When the reaction Ru(cymene)(chd)* → Ru(cyclo[C(CH(CH3)2)CHCHC(CH2)CHCH])(chd)* + H* on Ru(0001) precovered with 0.6 cymene per nm² (1.59 nm² cell, chd: 1,3-cyclohexadiene, cymene: p-cymene) is calculated with RPBE//rev-vdW-DF2, the ETS(covered) − ETS(clean), both relative to the gas phase is 0.70 eV. We ran optB88-vdW//rev-vdW-DF2 on the elementary step HCOOH* → CHOH* + O* on Br-covered Mo(110) with 5.3 preadsorbed Br atoms per nm² (supercell area of 1.12 nm²) (remark: the same calculation in rev-vdW-DF2 missed its lab check on clean surfaces' barriers; the barrier may be too high, as the path starts above the reactants' lowest state) and found that its ETS(covered) − ETS(clean), both relative to the gas phase is 0.65 eV.